DFT results

gallium nitride GaN, Nb substitutional on Ga, charge +1, spin 1/2, about C1 symmetry, nucleus: Nb with 4 N at 1.98 to 2.05 Å, part of the defect and with the most spin
functional: r2SCAN on HSE06 geometries
remark: transition-metal guests' couplings missed their lab check; much of the isotropic part may be the PAW potential's error; the PAW potential put a test molecule's isotropic part far off; the orbital term is left out, and may be large; in a test radical the isotropic part was over 25% off the all-electron value
⁹³Nb isotropic hyperfine coupling constant: -228 MHz

HCHO* → CH2* + O* on Ru(0001) already carrying 2.9 × 10¹⁴ PF3/cm², in-plane cell area 1.02 nm²
functional: harmonic transition-state theory on optB88-vdW//rev-vdW-DF2
remark: the same calculation in rev-vdW-DF2 missed its lab check on clean surfaces' barriers
decadic logarithm of the forward rate coefficient in s⁻¹ at 200 °C: 4.6
decadic logarithm of the forward rate coefficient in s⁻¹ at 300 °C: 6.2
decadic logarithm of the forward rate coefficient in s⁻¹ at 400 °C: 7.3
log10(k_rev/s⁻¹) at 300 °C, per site at unit coverages: -2.9

Sn substituted for Si at the (131) twin boundary in TiSi2 (C54 structure), coverage of 1.37 solute atoms per nm², with c the longest axis and a the shortest
functional: LAK + Landauer transport
remark: the same calculation in r2SCAN missed its lab check on pure metals' clean boundaries; may not be converged
Δγ_GB (specific resistance change from the clean GB): -0.19 fΩ m²
specific resistance (resistance × area): 1.72 fΩ m²
R̄: 52.0 %
specific Landauer conductance (per unit area): 0.3017 ×10¹⁵ S/m²

zinc-blende SiGe [F-43m], Hg on Si's site, an ordered alloy, charge +1, spin 3/2, about Td symmetry, nucleus: Ge with 3 Si at 2.38 Å and 1 Hg at 2.59 Å, 2.59 Å from the atom with the most spin, mean of 4 alike
functional: DFT-HSE06
remark: the ground state is unsure; probably depends on the cell's size; sensitive to the k-mesh; the isotropic part lacks core polarization
germanium-73 hyperfine tensor eigenvalue closest to zero: -0.12 MHz
⁷³Ge principal hyperfine coupling constant of intermediate magnitude: -0.12 MHz
⁷³Ge principal hyperfine coupling constant (largest in magnitude): -13.3 MHz